Computed values

When interstitial N in Al3Sc [Pm-3m] (most stable site, N next to 4 Al and 2 Sc, N taken from NH3 with release of H2) is calculated with RPBE on rescaled r2SCAN geometries (remark: not checked against measurements), the solution energy (without zero-point energy) is 0.70 eV and the solution energy (with zero-point energy from r2SCAN) is 0.29 eV. We ran PBEsol on rescaled r2SCAN geometries on S trapped at a vacancy of Cu in CuAl2 [I4/mcm] (S next to 5 Al and 1 Cu, one Al atom moved from its own site to a site of Cu, including the vacancy's formation, S taken from S2 gas, removed Cu referred to the pure element) (remark: not checked against measurements) and found that its solution energy (without zero-point energy) is 0.22 eV and its solution energy (with zero-point energy from r2SCAN) is 0.25 eV. When Br trapped at a vacancy of Ni in NiAl [Pm-3m] (Br next to 8 Al and 6 Ni, including the vacancy's formation, Br taken from HBr with release of H2, removed Ni referred to the pure element) is calculated with PBEsol on rescaled r2SCAN geometries (remark: not checked against measurements), the solution energy (without zero-point energy) is 4.83 eV and the solution energy (with zero-point energy from r2SCAN) is 4.83 eV. We ran r2SCAN on r2SCAN+rVV10 geometries on one Ne atom in a-SiO$_2$ (lowest-energy site in one cell, centered 3.02 Å from the nearest atom of the pristine glass, shortest contact Ne–O 3.04 Å) (remark: not checked against measurements; a learned potential made the glass) and found that its solution energy (from the free gas, negative if bound) is -0.07 eV. When substitutional Mo on the Ti site in titanium(III) nitride [Fm$\bar{3}$m, cubic] (chemical-potential range limited by precipitation of the pure elements or by vacancies forming spontaneously, without other compounds as competing phases) is calculated with r2SCAN (remark: not checked against measurements), the solution energy (Ti-rich, Mo from bulk Mo) is 2.35 eV and the solution energy (N-rich, Mo from bulk Mo) is 0.14 eV. When one He atom in H-free amorphous silicon oxycarbide with 9 at.% C (Si$_{42}$C$_{10}$O$_{64}$ model) (lowest-energy site in one cell, centered 3.03 Å from the nearest atom of the pristine glass, shortest contact He–O 3.03 Å) is calculated with rev-vdW-DF2 on r2SCAN+rVV10 geometries (remark: not checked against measurements; the glass is a bond-switching model), the solution energy (from the free gas, negative if bound) is -0.05 eV. When N trapped at a vacancy of Ti in TiSi2 [Fddd] (N next to 2 Si, including the vacancy's formation, N taken from NH3 with release of H2, removed Ti referred to the pure element) is calculated with PBEsol on rescaled r2SCAN geometries (remark: not checked against measurements), the solution energy (without zero-point energy) is 5.27 eV and the solution energy (with zero-point energy from r2SCAN) is 4.86 eV. When an Mg atom inserted into amorphous MgAl$_2$O$_4$ (total charge +2, E$_F$ halfway between the band edges, sample mean over cells with the metal at each cell's lowest-energy site) is calculated with r2SCAN+rVV10 on r2SCAN geometries (remark: not checked against measurements; a learned potential made the glass), the solution energy (against bulk Mg) is -1.96 eV and the solution energy (against a free Mg atom) is -3.77 eV.